DFT results

crystal & space group & functional & maximum phonon energy [meV] \\
\hline
Ni2Si & Pmmn & DFT-r2SCAN & 55 \\